Computed values

Within r²SCAN+rVV10, MoCl5 adsorbed on amorphous Al2O3 with 7.2 F per nm² (1.11 nm² cell) (remark: includes a rearrangement of the surface; one patch of a glass that a learned potential made; the adsorbed molecule has a nearly broken bond; the slab has a lower form) is found to have a minimum Mo(molecule)–O(surface) distance of 1.79 angstrom, a minimum Cl(molecule)–Al(surface) distance of 2.18 angstrom, a largest Mo-Cl bond stretch on adsorption of 25 % and a net QTAIM (Bader) charge of the adsorbed species of -0.51 e.
Within r²SCAN+rVV10, MoOCl4 adsorbed on SiO2 (amorphous, 4.1 surface F per nm²) (supercell area of 1.45 nm²) (remark: one patch of a glass that a learned potential made; the slab has a lower form) is found to have a minimum Mo(molecule)–O(surface) distance of 3.42 angstrom and a net QTAIM (Bader) charge of the adsorbed species of 0.03 e.